Simulation summary

Formula  Case  Theory  Remark  Result
a shorted capacitor of polar (Pca21) Hf0.5Zr0.5O2 (111) between Ru(0001) electrodes  6 cation planes thick, ordered alloy, hcp Ru strained to fit the film, abrupt single-domain model, polarization counted from cubic fluorite, with 1/2 N added for each outermost cation at its top interface, at the top electrode  TASK on r²SCAN+rVV10 geometries  the same calculation in r2SCAN+rVV10 missed its lab check; includes any change in the interface's bonding  electron barrier change ΔΦ_n upon polarization switching (away from the electrode minus toward it) -0.04 eV
tetragonal (P4mm) PbTiO3(001) sandwiched between RuO2-terminated SrRuO3(001) electrodes under short-circuit conditions  PbO-terminated film of 17 cation planes, cubic perovskite SrRuO3 electrodes coherently strained to the film, sharp interfaces, monodomain  spin-polarized r²SCAN+rVV10 on geometries relaxed without spin  the same calculation in r2SCAN+rVV10 missed its lab check; a band edge is near the Fermi level in r2SCAN+rVV10, so carriers may spill into the film; includes any change in the interface's bonding  electron barrier change ΔΦ_n upon polarization switching (away from the electrode minus toward it) 1.26 eV
tetragonal (P4mm) BaTiO3(001) sandwiched between SrO-terminated SrRuO3(001) electrodes under short-circuit conditions  TiO2-terminated film of 25 cation planes, cubic perovskite SrRuO3 electrodes coherently strained to the film, sharp interfaces, monodomain  PBEsol with a finer k-mesh on r²SCAN+rVV10 geometries  the same calculation in r2SCAN+rVV10 missed its lab check; a band edge is near the Fermi level in r2SCAN+rVV10, so carriers may spill into the film; includes any change in the interface's bonding  electron barrier change ΔΦ_n upon polarization switching (away from the electrode minus toward it) 0.82 eV
zero-bias MIM junction of FE Hf0.5Zr0.5O2(001) (Pca2_1) with W(110) on both sides  single-domain ordered-alloy slab with 8 cation planes, bcc tungsten strained to fit it, atomically abrupt interfaces, polarization measured from the cubic fluorite structure  RPBE on r²SCAN+rVV10 geometries  the same calculation in r2SCAN+rVV10 missed its lab check; includes any change in the interface's bonding  electron barrier change ΔΦ_n upon polarization switching (away from the electrode minus toward it) -0.25 eV
Al(111)/wz-Al0.67Sc0.33N(0001)/Al(111) heterostructure under short-circuit conditions  8 cation planes thick, ordered alloy with zigzag chains of the rarer cation, fcc Al strained to fit the film, abrupt single-domain model, with 1/3 N removed for each outermost cation at its top interface, at the bottom electrode  PBEsol with a finer k-mesh on r²SCAN+rVV10 geometries  the same calculation in r2SCAN+rVV10 missed its lab check; an electrode reconstructed; includes any change in the interface's bonding  electron barrier change ΔΦ_n upon polarization switching (away from the electrode minus toward it) -0.22 eV
a shorted capacitor of wurtzite AlN (0001) between B-ended ZrB2(0001) electrodes  8 cation planes thick, AlB2-type ZrB2 strained to fit the film, abrupt single-domain model  LDA on r²SCAN+rVV10 geometries  the same calculation in r2SCAN+rVV10 missed its lab check; includes any change in the interface's bonding  electron barrier change ΔΦ_n upon polarization switching (away from the electrode minus toward it) -1.29 eV
Pt(001)/P4mm-PbTiO3(001)/Pt(001) junction in short circuit  13 cation planes thick, ending in PbO, fcc Pt strained to fit the film, abrupt single-domain model  PBEsol with a finer k-mesh on r²SCAN+rVV10 geometries  the same calculation in r2SCAN+rVV10 missed its lab check; includes any change in the interface's bonding  electron barrier change ΔΦ_n upon polarization switching (away from the electrode minus toward it) 0.33 eV
Ir(111)/wz-AlN(0001)/Ir(111) heterostructure under short-circuit conditions  8 cation layers, fcc iridium pseudomorphic to the film, single ferroelectric domain, abrupt junctions  r²SCAN+rVV10  this method missed its lab check; includes any change in the interface's bonding  electron barrier change ΔΦ_n upon polarization switching (away from the electrode minus toward it) -0.20 eV; change in electron Schottky barrier height on polarization reversal, scaled to a thick film (P away from minus toward the electrode) -0.20 eV; effective screening length of the electrodes -0.006 Å